First-principles data

At the r²SCAN shifted to the HSE06 gap level, Ag2Cr3TaS8 (Pmna) shows a calculated absorption edge offset above E_g of 0.14 eV, an E_onset (direct absorption, α = 10/μm) of 1.69 eV, an α_direct at λ = 589 nm of 22 per μm and a theoretical maximum power conversion efficiency of a 0.5 μm thick solar cell from direct absorption of 27.6 %. According to r2SCAN, TmPtSi (Pnma) has a CIELAB lightness L* of 72, a colour parameter a* of -1, a color parameter b* of 5 and a CIELAB chroma C* of 5. According to r²SCAN+U shifted to the HSE06 gap, CeBiFe2O6 (Pc) has a n(0) of 2.32, an electronic part of the relative permittivity (ε_el) of 5.39, a 589 nm refractive index of 2.42, a double refraction at long wavelengths of 0.025, a birefringence at 589 nm of 0.036 and an E_onset (direct absorption, α = 1/μm) of 2.37 eV. According to r2SCAN, CaY2PtO6 (P21/c) has an elastic constant C44 of 60.8 GPa, an elastic constant C55 of 37.5 GPa, an elastic constant C66 of 88.6 GPa, an elastic constant C15 of 8.2 GPa, an elastic constant C25 of 26.8 GPa and an elastic constant C35 of 5.0 GPa. According to r2SCAN, TaMo (P21/m) has a mean Bader atomic volume of tantalum of 15.9 Å^3 and a mean Bader atomic volume of molybdenum of 17.4 Å^3. At the HSE06 level, Li7VAs4 (C2/c) shows a calculated direct gap E_g^dir of 1.82 eV and a calculated energy gap including spin-orbit interaction of 1.67 eV. According to r²SCAN+rVV10, K4La6OsI14 (P4/mnc) has a number of electrons in occupied 3p states per K atom of 6.0, a normalized first moment of the occupied K 3p projected density of states about E_F of -15.85 eV, a number of electrons in occupied 5d states per La atom of 2.0, a number of electrons in occupied 4f states per La atom of 0.2, a normalized first moment of the occupied La 4f projected density of states about E_F of -2.76 eV and a number of electrons in occupied 5d states per Os atom of 6.8. At the r2SCAN level, Tb3OsO7 (Cmcm) shows a CBM effective mass of 1.60 m_e.